Simulation summary

An osmium dopant on a nitrogen site in titanium nitride (TiN) [#225] was studied in optB86b-vdW on r²SCAN geometries (remark: not checked against measurements), where its E_sol(Os) vs. bulk Os and N₂ equals 9.48 eV.
a Si vacancy with added 4 H near the interface of amorphous SiO2 on amorphous InGaZnO4 (1.8 Å into the amorphous SiO2 from interface 1) was studied in r2SCAN (remark: one site in one model; this method missed its lab check), where its O-H bond distance, charge state 0 equals 1.028 angstrom, its harmonic-approximation O-H stretch wavenumber ν̃ at q = 0 equals 2540 cm^-1, its O-H stretching-mode wavenumber including anharmonicity, charge state 0 equals 1975 cm^-1, its harmonic ν̃(O–D) for defect charge 0 equals 1849 cm^-1 and its anharmonic stretch wavenumber of the O-D bond, charge 0 equals 1549 cm^-1.
Within HSE06 ΔSCF, an O atom (bonded to 2 Si at 1.62 to 1.64 Å with an angle of 150°; 2.0 Å from the defect's centre; at the Si0.5Ge0.5/SiO2 interface at the channel's lower face) at a Si dangling bond (backed by one Ge, one O and one Si) with added F (charge 0; 0.2 Å into the amorphous SiO2 from the Si0.5Ge0.5/SiO2 interface at the channel's lower face) in a stack of HfO₂/SiO₂ bilayer on (001)-oriented Si₀.₅Ge₀.₅ epitaxially strained to the Si lattice (remark: atoms' shifts narrowly missed their lab check; one small model of the interface; the alloy is an ordered stand-in) is found to have a ΔBE of O 1s (reference: mean line inside the a-SiO₂ on top of the channel, defect absent) of -1.11 eV.
the transition state for diffusion of P into the Mo/Si-terminated tetragonal MoSi2(110) surface (1.9 P per nm², connecting the most stable surface site and the most stable site between 2.15 and 4.3 Å deep) was studied in rev-vdW-DF2 (remark: the saddle leads to a state with a displaced host atom), where its signed vertical distance of P above the clean slab's top atoms equals -3.24 angstrom, its P–Si NN distance equals 2.15 angstrom, its P–Mo NN distance equals 2.21 angstrom and its net Bader charge of P equals -1.25 e.
A Cl atom (in Cl2Ga; bonded to Ga, and to Zn of the surface) of the adsorbed product of the step O-H* + GaCl3 → O-GaCl2* + HCl on hydroxylated wurtzite ZnO(0001) (5.6 bridging OH/nm²) (adsorbate coverage of 0.92 per nm²) was studied in r²SCAN+rVV10 (remark: the slab has an unscreened polarization field; the product may have lower forms), where its bond distance R(Cl–Ga) equals 2.29 angstrom, its d(Cl–Zn_surf) equals 2.47 angstrom and its height z (z = 0 at the top heavy atom of the adsorbate-free surface) equals 1.0 angstrom.
the third transition state in the aqueous cleavage of the Si-O bond of Si(CF3)(OH)2-OSiH3 (a cluster model of a low-k film or a silane's monolayer) by acid hydrolysis with H3O⁺ (3 further explicit waters, etchant at 1 mol/L, associative path; at this point: Si-O breaks and H transfer) was studied in ωB97M-V/SMD//B3LYP-D4, where its Si-O WBO (bond to leaving group) equals 0.18, its partial charge on the central Si from IAO population analysis equals 1.77 e and its leaving O atom charge (IAO) equals -0.85 e.
Within HSE06, Si on Ga's site next to a vacancy of Ga in zinc-blende GaAs [F-43m] (charge -1, spin 1/2, about C1 symmetry, nucleus: As with 4 Ga at 2.45 to 2.47 Å, 4.09 Å from the atom with the most spin) is found to have an arsenic-75 quadrupolar coupling constant C_Q of 11.1 MHz, an EFG asymmetry parameter η of 0.42, a N↑ − N↓ in the atom's Voronoi cell of 0.036 electrons, a PAW-sphere s spin population of the atom of 0.001 electrons and a PAW-sphere p spin population of the atom of 0.021 electrons.
B on Ga's site next to interstitial N in wurtzite GaN [P63mc] (charge +2, Cs symmetry, local vibrational mode: the 8th highest of 11, mostly of atoms other than the defect's N and B, in a phonon gap) was studied in r2SCAN (remark: its lab check passed, but had no case like this), where its harmonic ¹⁴N → ¹⁵N isotope shift for the defect N atom equals -1.3 cm^-1.